{"compound": "CuAuSe₃S", "space_group": "P2₁/m", "method": "DFT (r2SCAN)", "compression modulus [GPa]": 40}
{"compound": "zirconium tin oxide ZrSn₃O₈", "space_group": "Immm", "method": "DFT (r2SCAN)", "compression modulus [GPa]": 208}
{"compound": "strontium copper oxide SrCu₂O₃", "space_group": "Cmmm", "method": "r²SCAN+U", "compression modulus [GPa]": 108}
{"compound": "manganese niobium sulfide MnNb₃S₆", "space_group": "P6₃22", "method": "DFT (r2SCAN)", "compression modulus [GPa]": 75}
{"compound": "NiNbSbO₆", "space_group": "P4₂nm", "method": "r²SCAN+U", "compression modulus [GPa]": 195}
{"compound": "sodium silver tantalum oxide NaAg₇Ta₈O₂₄", "space_group": "R3", "method": "DFT (r2SCAN)", "compression modulus [GPa]": 176}
{"compound": "Cs2TiTe3", "space_group": "Cmcm", "method": "r²SCAN+rVV10", "compression modulus [GPa]": 18}
{"compound": "iridium tungsten oxide Ir₂WO₆", "space_group": "P321", "method": "r²SCAN+U", "compression modulus [GPa]": 247}